First-principles data

compound; theory; remark; Φ_m of the separated electrode [eV]; ideal work of separation with unrelaxed surfaces [J/m²]
Ti3Sr on amorphous ZrO2; r²SCAN; a learned potential made the glass; 2.89; 3.16
a-ZrO2/WSi3 interface; r²SCAN; a learned potential made the glass; 4.69; 1.88
a-HfO2/AlMo interface; r²SCAN; a learned potential made the glass; 4.13; 2.13
a-Al2O3/Co3Au interface; r²SCAN; a learned potential made the glass; 4.53; 0.918